First-principles data

ZrMg₁₅ (space group P6̄m2) by DFT (r2SCAN) => cell volume per atom 23 Å3/atom
ZrTiSb (space group I4/mmm) by DFT (r2SCAN) => cell volume per atom 21 Å3/atom
GaRu₃Mo₂ (space group P4/mmm) by DFT (r2SCAN) => cell volume per atom 14 Å3/atom
CuPd₄Mo (space group Pmmm) by DFT (r2SCAN) => cell volume per atom 14 Å3/atom
AlIr₄Ca₂Ge₃ (space group P4̄m2) by DFT (r2SCAN) => cell volume per atom 18 Å3/atom
Mg3Ga2Al2 (space group Immm) by DFT (r2SCAN) => cell volume per atom 19 Å3/atom
ZrSm₃Li₃Se₈ (space group R3̄m) by r²SCAN+rVV10 => cell volume per atom 25 Å3/atom
InCaLiN₂ (space group P2₁/c) by DFT (r2SCAN) => cell volume per atom 13 Å3/atom
LaMgIr (space group P-62m) by DFT (r2SCAN) => cell volume per atom 22 Å3/atom
YSi₃ (space group I4/mmm) by DFT (r2SCAN) => cell volume per atom 18 Å3/atom
Mg3Ti3In2 (space group Pm) by DFT (r2SCAN) => cell volume per atom 20 Å3/atom
Ni₄SrP₂ (space group R3̄m) by DFT (r2SCAN) => cell volume per atom 14 Å3/atom
Mo₂CrInO₈ (space group P3̄m1) by r²SCAN+U => cell volume per atom 17 Å3/atom
BiCr2TaO8 (space group Cmmm) by r²SCAN+U => cell volume per atom 11 Å3/atom
MoTaSi (space group P6̄2m) by DFT (r2SCAN) => cell volume per atom 15 Å3/atom
HfNp₂K₂Se₆ (space group C2/m) by r²SCAN+rVV10 => cell volume per atom 31 Å3/atom